{"formula": "Ag-Pd-Cu compound Ag4PdCu3", "sg": "C2/m", "xc": "SevenNet-0 (machine-learned potential)", "E_form [eV/atom]": 0.06}
{"formula": "NiPtSi2", "sg": "Pmn21", "xc": "SCAN", "remark": "doubtful: it includes the strain energy of another functional's geometry", "E_form [eV/atom]": -0.67}
{"formula": "Sn2Li4S5O", "sg": "Cm", "xc": "SevenNet-0 (machine-learned potential)", "E_form [eV/atom]": -1.00}
{"formula": "Hf4Si2CO", "sg": "P-3m1", "xc": "PBEsol", "E_form [eV/atom]": -1.12}
{"formula": "AlB2-type TaB2", "sg": "P6/mmm", "expt.": "formation enthalpy -52 kcal/mol (AlB2 type, 298 K)", "xc": "RPA@r2SCAN", "E_form [eV/atom]": -0.67}
{"formula": "NaAuSe", "sg": "P63/mmc", "xc": "PET-MAD-S 1.6 (machine-learned potential)", "E_form [eV/atom]": -0.65}
{"formula": "neodymium iridium phosphide (NdIrP)", "sg": "I4_1md", "xc": "SevenNet-l3i5 (machine-learned potential)", "E_form [eV/atom]": -1.16}
{"formula": "Mn-Ag-Al compound Mn2Ag3Al", "sg": "P4mm", "xc": "PBEsol", "E_form [eV/atom]": 0.15}
{"formula": "Nb-Ir-Co compound Nb6IrCo", "sg": "I4/mmm", "xc": "PBEsol", "E_form [eV/atom]": -0.14}
{"formula": "Ag3POS3", "sg": "Cm", "xc": "mBEEF", "remark": "doubtful: it includes the strain energy of another functional's geometry", "E_form [eV/atom]": -0.53}
{"formula": "SnSbF5", "sg": "P1", "xc": "HSE06", "remark": "doubtful: it includes the strain energy of another functional's geometry", "E_form [eV/atom]": -2.30}
{"formula": "Ga3AlN2P2", "sg": "Pm", "xc": "HSE06", "remark": "doubtful: it includes the strain energy of another functional's geometry", "E_form [eV/atom]": -0.47}
{"formula": "barium strontium zirconium oxide (BaSr3Zr4O12)", "sg": "Amm2", "xc": "PBEsol", "E_form [eV/atom]": -3.39}
{"formula": "NaSrSnNbO6", "sg": "F-43m", "xc": "MACE-MPA-0 (machine-learned potential)", "E_form [eV/atom]": -2.46}
{"formula": "calcium zirconium oxide (Ca4Zr3O10)", "sg": "I4/mmm", "xc": "HSE06", "E_form [eV/atom]": -3.26}
{"formula": "lead tin iodide (Pb2SnI6)", "sg": "R-3m", "xc": "rev-vdW-DF2", "E_form [eV/atom]": -0.90}